formula & symmetry & system & functional & remark & result \\
\hline
ordered K$_{0.5}$Li$_{0.5}$CuBr$_{2}$ & No. 23 & - & HISS & - & theoretical smallest direct gap 5.121 eV \\
Y$_{4}$AgAl$_{3}$ & No. 47 & on the lattice of Sc4AgAl3 & HSE06 & - & density of states within about 0.2 eV of the Fermi level 0.398 states/eV per atom \\
NaBaAs & No. 216 & - & HSE06 & - & theoretical band gap 1.57 eV \\
WHfTiO$_{6}$ & No. 1 & - & LDA & doubtful: it includes the strain energy of another functional's geometry & formation energy -2.72 eV/atom \\
vanadium digermanide & No. 139 & - & HSEsol & - & lowest optical phonon at the zone centre (negative if imaginary) 176.6 cm⁻¹ \\
BiSb$_{3}$Se$_{6}$ & No. 31 & - & rVV10 & - & volume 29.0 Å³/atom \\
Y$_{6}$NbO$_{12}$ & No. 148 & - & PBEsol & - & formation energy -3.41 eV/atom \\
V$_{3}$TiC$_{2}$Ge$_{2}$ & No. 156 & - & HSE06 & - & formation energy -0.68 eV/atom \\